formula  space group  case  theory  workfunction [eV]
Ba4PdCuZn2 intermetallic  #187  (11-20) slab, 4.5 Å thick layer  GGA-PBEsol  2.47